DFT results

According to r²SCAN, the complex formed by Hf on the Si site and Ge on the Si site in beta-silicon nitride (space group No. 176) (charge state -2) (remark: such values missed their lab check) has a N 1s binding energy shift relative to defect-free bulk in the initial-state approximation (single atom 1.2 Å from the defect centre) of -2.31 eV, a N 1s binding energy shift relative to defect-free bulk in the initial-state approximation (single atom 1.9 Å from the defect centre) of -0.84 eV, an initial-state N 1s core-level binding-energy shift relative to the perfect crystal (single atom 2.4 Å from the defect center, lower value of the 2 inequivalent sites at that distance) of -1.88 eV, an initial-state N 1s core-level shift (CLS, binding-energy scale) from pristine bulk for one atom in the shell 2.4 Å from the defect center, higher in value of the shell's 2 site classes of -1.77 eV, a Si 2p binding energy shift relative to defect-free bulk in the initial-state approximation (single atom 2.7 Å from the defect centre) of -1.40 eV and a N 1s binding energy shift relative to defect-free bulk in the initial-state approximation (single atom 2.9 Å from the defect centre) of -1.71 eV.
At the LAK on r2SCAN geometries level, ZnO (P63mc) with H on 1.39% of the O sites (5.9×10²⁰ cm⁻³) (periodic array of neutral dopants, at the undoped r2SCAN lattice, no spin-orbit coupling) (remark: not checked against measurements) shows a Fermi energy above the conduction band edge for jellium doping of the pure host to the same electron density of 0.836 eV.
According to r2SCAN+rVV10, Mg/Nb co-doped tetragonal ZrO2 (P42/nmc) with 6.25% Mg and 12.5% Nb on the cation sites (fully relaxed, single Zr26Nb4Mg2O64 SQS) has an effective coordination number around O of 3.1 and a mean bond length of oxygen atoms of 2.117 Å.
At the PBEsol on HSE06 geometries level, an interstitial Ta atom in zinc blende gallium(III) arsenide (space group No. 216) (charge +2, spin 3/2, about Td symmetry, nucleus: Ga with 4 As at 2.44 to 2.47 Å, 6.22 Å from the atom with the most spin, mean of 12 alike) shows a net spin within the atom's Voronoi cell of 0.003 electrons.
At the ωB97M-V/SMD//B3LYP-D4 level, the first intermediate in the aqueous cleavage of the Ge-Ge bond of Ge(OGeH3)2(GeH3)-GeH3 (a cluster model of germanium under its native oxide) by F⁻ (3 further explicit waters, etchant at 1 mol/L, direct path with no adduct; at this point: with the bond broken and a new group on the center) shows a net atomic charge of the germanium centre from intrinsic atomic orbitals of 1.36 e, an IAO atomic charge on the departing Ge atom of -0.40 e and a WBI(Ge–F, new bond) of 0.58.
According to DD-PBE0 on HSE06 geometries, Ag on the Al site in wurtzite aluminum nitride (space group No. 186) (charge -1, spin 1/2, about C3v symmetry, nucleus: Ag with 4 N at 2.14 to 2.18 Å, part of the defect, 2.14 Å from the atom with the most spin) has a net spin within the atom's Voronoi cell of 0.316 electrons.
According to HSE06 at r2SCAN's lattice, the complex formed by Ti on the Ga site and Si on the Ga site in monoclinic gallium(III) oxide (charge +1, at a 4-fold site of Ga and a 6-fold site of Ga, Cs symmetry, local vibrational mode: the highest of 4) (remark: its lab check passed, but had no case like this) has a wave number within the harmonic approximation of 904 1/cm.
According to HSE06 on r2SCAN geometries, a Zn atom (bonded to 4 O; 3.91 Å from the defect) at an O vacancy holding two H (charge +2; as one H on metal and a hydroxyl; the missing O was bonded to 2 In and 2 Zn; nearest metals Zn at 1.9 Å, In at 2.2 Å, In at 2.5 Å, Zn at 2.6 Å and Ga at 3.3 Å) in amorphous In-Ga-Zn oxide (In:Ga:Zn = 1:1:2) (remark: such values missed their lab check; a learned potential made the glass) has a ⁶⁷Zn quadrupole coupling C_Q (eQV_zz/h) of 14.7 MHz.
According to r2SCAN+rVV10, an O atom (bonded to H and C, and to 2 Ta of the surface) of intact adsorbed HCOOH on clean (110) surface of tantalum (0.81 nm⁻² coverage) has a r(O-H) of 0.97 Å, a r(O-C) of 1.48 Å, a minimum O–Ta bond distance to the substrate of 2.23 Å, a distance from O to the farthest surface Ta atom bonded to it of 2.45 Å and a height h above the top non-H atom of the adsorbate-free slab of 1.9 Å.
According to LC-ωPBE, a Ge dangling bond (backed by two Ge and one Si) near the interface of SiO2 on relaxed Si0.25Ge0.75(001) (0.5 Å into the Si0.25Ge0.75 from interface 2, total charge 0, reaction: Ge• + H2O → Ge-OH + H) (remark: one path at one site in one model; the released atom ends up bonded, not free; an end point may not be fully relaxed; the path dips below its end; not checked against measurements) has a final-state energy relative to the isolated neutral dangling bond and gas-phase H2O of 1.66 eV.
According to r2SCAN+rVV10, a C atom (in C8H17FeN2; bonded to 2 N and C) of the adsorbed product of the step O-H* + Fe(iPr-amd)2 → O-Fe(iPr-amd)* + HiPr-amd (iPr-amd = N,N'-diisopropylacetamidinato) on (101)-oriented α-cristobalite SiO2 with a single-silanol surface concentration of 4.9 × 10¹⁴ cm⁻² (0.61 nm⁻² coverage) (remark: the product may have lower forms) has a shortest C–N bond length of 1.33 Å, a maximum C–N bond length of 1.34 Å, a bonded C–C distance of 1.50 Å and a height h above the top non-H atom of the adsorbate-free slab of 2.7 Å.
According to rev-vdW-DF2, Mo3 cluster adsorbed on the clean (-111) surface of monoclinic ZrO2 (lowest-energy isomer identified, without surface reaction) (remark: the same calculation in r2SCAN+rVV10 missed its lab check; a much lower form may have been missed; rests on an intact structure that is metastable against reacting with the surface; the flat form isn't level) has an energy per atom to break the cluster up completely into isolated adatoms on the surface of 2.08 eV and a dissociation energy for loss of one atom as an isolated adatom of 2.85 eV.